According to r2SCAN meta-GGA, AgCdAs (space group No. 62) (remark: the crystal is unstable) has an energy given off on taking up O2 of 5.01 eV per molecule.

According to r²SCAN+rVV10, AgZn2InS4 (space group No. 7) has an energy given off on taking up O2 of 4.00 eV per molecule and a mass that the first step takes up as O2 of 19.9 %.

At the r²SCAN+rVV10 level, PbTeS3 (space group No. 62) (remark: the crystal is unstable) shows an energy given off on taking up O2 of 4.29 eV per molecule.

According to r²SCAN+rVV10, Tl2Sn2S5 (space group C2/c) (remark: the crystal is unstable) has an energy given off on taking up O2 of 4.38 eV per molecule.

At the r2SCAN meta-GGA level, Hg2NI (space group P63/mmc) (remark: the crystal is unstable) shows an energy given off on taking up O2 of 4.64 eV per molecule.

At the r²SCAN+rVV10 level, OsPS (space group P21/c) shows an energy given off on taking up O2 of 5.13 eV per molecule and a mass that the first step takes up as O2 of 15.8 %.

According to r²SCAN+rVV10, RbAgTe (space group P4/nmm) (remark: the crystal is unstable) has an energy given off on taking up O2 of 4.12 eV per molecule.

According to r²SCAN+rVV10, SrCd2As2 (space group No. 164) has an energy given off on taking up O2 of 5.84 eV per molecule and a mass that the first step takes up as O2 of 9.2 %.

According to r²SCAN+rVV10, ordered Hg0.5Cd0.5Se (space group No. 15) (remark: the crystal is unstable) has an energy given off on taking up O2 of 3.00 eV per molecule.

According to r2SCAN meta-GGA, TlBiSnS4 (space group No. 51) (remark: the crystal is unstable) has an energy given off on taking up O2 of 4.30 eV per molecule.

According to r2SCAN meta-GGA, CuP2 (space group No. 14) has an energy given off on taking up O2 of 5.76 eV per molecule and a mass that the first step takes up as O2 of 47.8 %.